When VMg2O3 (P-3m1, trigonal) is calculated with r²SCAN+U, the gain of a spin spiral over the lowest collinear order is 9.7 meV per magnetic atom, the twist of the spin spiral is 805 ° per nm, the period of the spin spiral is 4 Å and the angle from collinear of the spiral's nearest spins that turn is 60 °.
We ran r²SCAN+U on SrNi4O8 (R-3m) and found that its gain of a spin spiral over the lowest collinear order is 0.0 meV per magnetic atom, its twist of the spin spiral is 0 ° per nm, its angle from collinear of the spiral's nearest spins that turn is 0.00 ° and its share of a twist's cost that competing couplings take away is 0.00 %.